First-principles data

## Bi2FeTiO6 [C2/c, no. 15]
r2SCAN+U results
net magnetic moment μ: 0.00 μ_B/atom

## PdSbSe4 [C2/m, no. 12]
r2SCAN+rVV10 results
imaginary dielectric function ε_2 (interband only) at 3 eV: 13
imaginary dielectric function ε_2 (interband only) at 5 eV: 8.5

## NbBi2 [I4/mcm]
r2SCAN+rVV10 results
L* value: 78
CIELAB a* (+ red, − green): 1
b* coordinate in CIELAB colour space: 0.00
C*_ab: 1

## Mo6GeSi [Pm-3]
r²SCAN results
L* value: 81
CIELAB a* (+ red, − green): 0.00
b* coordinate in CIELAB colour space: -2
C*_ab: 2

## K2PbCrCl6 [P-1, no. 2]
r2SCAN+U+rVV10 results
hole mass along an axis tilted 19° from [101]: 2.1 mₑ
effective mass of holes at 11° to the b-axis: 4.3 mₑ

## ordered Hg0.5Zn0.5S [Pmn2_1, no. 31]
r²SCAN results
bulk modulus B_0: 67 GPa

## Cr3Mn3B4 [Amm2, no. 38]
r²SCAN results
G: 196 GPa
Young's modulus: 458 GPa
Poisson coefficient: 0.17
crystal density: 6.74 g/cm^3
bulk modulus B: 231 GPa
universal elastic anisotropy index: 0.16

## Mg6Cu2Ag [Immm, no. 71]
r²SCAN results
DOS at the Fermi level: 0.28 per eV per atom

## Ni3AuN [Cmmm, no. 65]
r²SCAN results
unscreened plasma frequency: 2.79 eV
√⟨v_F²⟩: 2.22 ×10⁵ m/s
ρ_0 × λ: 15.1 ×10⁻¹⁶ Ω m²
ħω_p,min: 2.29 eV
plasma frequency along the direction where it is highest: 3.56 eV
product of bulk resistivity and mean free path (ρ_0λ) along the optimal axis: 9.65 ×10⁻¹⁶ Ω m²

## Pr2(C2O4)(HPO3)2·4H2O [P-1, no. 2]
HSE06 results
remark: 4f levels left out
theoretical minimum direct band gap: 5.61 eV

## Hf3CoPd2Al3 [P-62m, no. 189]
r²SCAN results
3p-projected electron count per Al site in the occupied bands: 2.4
Al 3p-band center vs. E_F (occupied states): -2.95 eV

## CsNd2Ag3Te5 [Cmcm, no. 63]
r2SCAN+rVV10 results
average net Bader charge per Cs atom: 0.77 e
average net Bader charge per Ag atom: 0.10 e
average net Bader charge per Nd atom: 1.75 e
average net Bader charge per Te atom: -0.91 e

## Mg5Ag4Al [P4/mmm, no. 123]
r²SCAN results
11 component of the elastic stiffness tensor in Voigt notation: 80.4 GPa
12 component of the elastic stiffness tensor in Voigt notation: 61.4 GPa
13 component of the elastic stiffness tensor in Voigt notation: 62.2 GPa
33 component of the elastic stiffness tensor in Voigt notation: 72.8 GPa
44 component of the elastic stiffness tensor in Voigt notation: 57.5 GPa
66 component of the elastic stiffness tensor in Voigt notation: 50.4 GPa

## C5H4Cl2N2O [Pna21]
r2SCAN+rVV10 results
mean atoms-in-molecules (AIM) basin volume for C: 7.9 Å^3
mean atoms-in-molecules (AIM) basin volume for H: 6.4 Å^3
mean atoms-in-molecules (AIM) basin volume for O: 12.7 Å^3
mean atoms-in-molecules (AIM) basin volume for N: 16.3 Å^3
mean atoms-in-molecules (AIM) basin volume for Cl: 28.1 Å^3

## C4H10Sb [P-1, no. 2]
r2SCAN+rVV10 shifted to the HSE06 gap results
n at 589 nm along the indicatrix axis 44° from the crystallographic c axis: 1.83
refractive index at 589 nm in a direction 25° from the b axis: 1.89
RI at 589 nm (along a): 4.03

## CaTaB4 [P6/mmm, no. 191]
r²SCAN results
bulk modulus B_0: 200 GPa